Computed values

| crystal | space group | system | method | remark | result | expt. |
|---|---|---|---|---|---|---|
| hexagonal FeGe | - | - | DFT (PBEsol) | - | DOS within ~0.2 eV of EF 0.790 states/eV per atom; spin polarisation near the Fermi level -56.06 %; max. atomic spin moment ms 1.346 Bohr magnetons | ordered moment = 1.67 μB (hexagonal, for Fe, 4.2 K) |
| Sr6AgIn | I4/mmm | - | DFT (PBEsol) | - | DOS within ~0.2 eV of EF 0.947 states/eV per atom | - |
| Mg2InAl2 | P2/m | - | HSEsol+SOC | doubtful | DOS within ~0.2 eV of EF 0.340 states/eV per atom | - |
| Y8Pd | P-62m | -1.6% biaxial strain in the (0001) plane | TASK | - | DOS within ~0.2 eV of EF 1.057 states/eV per atom | - |